Calculations on Mn2NiZn3 (space group P4/mmm) with DFT-PBEsol yield a net magnetic moment of 0.94 μB per atom. Calculations on holmium digallide (space group Fd-3m) with WC yield a net magnetic moment of 1.18 μB per atom. With DFT-HSE06, we obtain for MnPt2Co3 (space group C2/m) (remark: doubtful: the cell isn't fully relaxed) a net magnetic moment of 1.91 μB per atom. Calculations on Co2NiAg3 (space group P3m1) with OFR2 yield a net magnetic moment of 0.70 μB per atom. Calculations on CaMnO2 (space group P4/mmm) with DFT (LDA) (remark: not the ground state) yield a net magnetic moment of 0.83 μB per atom. With DFT-HSE06, we obtain for Nb3Co3Pt2 (space group Pmm2) a net magnetic moment of 0.74 μB per atom. With rVV10+U+SOC, we obtain for Gd2CN2O2 (space group P-3m1) a net magnetic moment of 1.99 μB per atom. Calculations on Pt5Ni (space group P4/mmm) ((110)-layered antiferromagnetic order) with DFT-PBEsol (remark: doubtful) yield a net magnetic moment of 0.00 μB per atom.